Simulation summary

formula & symmetry & theory & result \\
\hline
tetragonal YAuIn$_5$ & P4/mmm, #123 & PET-OMAD-S (machine-learned potential) & bulk modulus 63 GPa \\
cubic CsKSe & F$\bar{4}$3m, #216 & r²SCAN & cell volume per atom 44.8 Å³/atom \\